r2SCAN run on orthorhombic PdAu4In2 (Cmmm), In_Au^{0} center (site 2 of 2), 28-atom supercell finished: density of states within about 0.4 eV of the Fermi energy = 0.352 states/eV per atom
r2SCAN+SOC run on tetragonal MgHf2Zr (P4mm), Zn_Mg center, 1 of 9 replaced finished: density of states within about 0.4 eV of the Fermi energy = 0.882 states/eV per atom